Task: estimate the HSE06 hybrid DFT result for the (111) surface of Mg2Sc6N (Fm-3m) (10.4 Å film).
Answer: work function 4.09 eV

Q: What does BEEF-vdW give for a (001) film of ScPdIn2 (about 11 Å thick (on the ordered crystal's own axes))?
A: The work function is 4.16 eV.

Task: estimate the MACE-MPA-0 (machine-learned potential) result for the (010) surface of V3S4 (C2/m) (4.8 Å film) (remark: not the ground state).
Answer: surface energy 0.75 J m⁻²

Q: What does PET-OMAD-S (machine-learned potential) give for ordered Zn0.25Cd0.75S0.25Se0.5Te0.25 (No. 38)?
A: The average volume per atom is 27.1 Å³ per atom.

Q: What does r2SCAN meta-GGA give for the (010) surface of RbLiCd3O4 (Cm) (3.7 Å film) (remark: doubtful: it includes the strain energy of another functional's geometry)?
A: The surface energy is 0.57 J m⁻².

Task: estimate the r2SCAN meta-GGA result for B incorporated on the C sublattice (BC) in TiNb4C4 (No. 87) (1 in 16).
Answer: substitutional energy 0.30 eV

Task: estimate the r2SCAN meta-GGA result for stannite Cu2HgSnSe4 (No. 121).
Answer: unit cell dimension a 5.873 Å and c-axis lattice parameter 11.47 Å
As measured, it has a = 5.818 Å (tetragonal).

Task: estimate the r2SCAN meta-GGA result for magnesium sulfide (No. 8).
Answer: electron band mass 0.28 m₀

Task: estimate the vdW-DF result for neutral antisite N on the S sublattice (NS) in NiC2N2S2 (No. 12) (42-atom cell, from the pure elements) (remark: doubtful: it includes the strain energy of another functional's geometry).
Answer: energy of formation 1.50 eV

Task: estimate the r2SCAN meta-GGA result for a (010) slab of IrCo (No. 62) (8.4 Å film).
Answer: work function 5.15 eV

Q: What does rVV10 give for a two-dimensional crystal of InGa5Se2S4 (No. 8) (2 layers)?
A: The electron band mass is 0.17 m₀.

Task: estimate the HSE03 result for the (100) surface of Ag2AlBSe4 (I-4) (14.4 Å film).
Answer: theoretical bandgap energy 1.32 eV

Q: What does r2SCAN meta-GGA give for O incorporated on the N sublattice (ON) (site 3 of 6) in Hf2Zr2N3 (No. 8) (1 in 18)?
A: The substitutional energy is -1.56 eV.

Task: estimate the MS1 result for a (100) slab of InAl8 (No. 139) (13.2 Å film) (remark: doubtful: it includes the strain energy of another functional's geometry).
Answer: surface energy 0.96 J m⁻²

Q: What does r²SCAN+SOC give for Au incorporated on the Pd sublattice (AuPd) in Y3IrPd2Al3 (No. 157) (1 in 6) (remark: doubtful: the average over energy may be far from the value at the Fermi level itself, and can even change the other way)?
A: The near-Fermi-level density of states (DOS, window half-width ≈ 0.4 eV) is 0.638 states/eV per atom.

Q: What does optPBE-vdW give for a two-dimensional crystal of InSbGeTe4 (No. 160) (1 layer) (remark: doubtful)?
A: The CBM depth below vacuum is 5.08 eV.

Task: estimate the PET-OMat-S (machine-learned potential) result for a neutral vacancy on the Ir sublattice (VIr) in LiTaIrAl (No. 216) (32-atom cell, from the pure elements).
Answer: energy of formation 5.93 eV

Q: What does TPSS give for a neutral vacancy on the S sublattice (VS) in palladium sulfide (No. 164) (under +2% of biaxial strain in the (0001) plane, 36-atom cell, Pd-rich) (remark: doubtful: it includes the strain energy of another functional's geometry)?
A: The energy of formation is 0.02 eV.

Task: estimate the DFT (PBEsol) result for Al incorporated on the Si sublattice (AlSi) in Li4Pt3Si (No. 155) (1 in 4).
Answer: near-Fermi-level density of states (DOS, window half-width ≈ 0.4 eV) 0.259 states/eV per atom

Task: estimate the PBEsol+DMFT result for LiNiH3 (No. 166).
Answer: theoretical bandgap energy 0.00 eV

Task: estimate the HSE06 hybrid DFT result for a neutral vacancy on the P sublattice (VP) in ordered ZrCuSiAs0.5P0.5 (No. 99) (32-atom cell).
Answer: near-Fermi-level density of states (DOS, window half-width ≈ 0.4 eV) 0.182 states/eV per atom

Task: estimate the HSE06 hybrid DFT result for Nb2Cr3C2 (No. 12).
Answer: average volume per atom 10.8 Å³ per atom

Task: estimate the DFT (PBEsol) result for a neutral vacancy on the C sublattice (VC) (site 4 of 8) in TiSi7C8 (No. 8) (32-atom cell).
Answer: theoretical widest band gap in the vicinity of the Fermi level 0.708 eV and theoretical energy of the lowest unoccupied state relative to the highest occupied state 0.000 eV

Task: estimate the MACE-MPA-0 (machine-learned potential) result for NaPdO6I (No. 149).
Answer: modulus of rigidity (Hill average) 27.50 GPa, Hill-averaged Young's modulus 68.49 GPa, single-crystal elastic constant C11 156.4 GPa, single-crystal elastic constant C12 56.67 GPa, single-crystal elastic constant C13 16.00 GPa and single-crystal elastic constant C33 34.40 GPa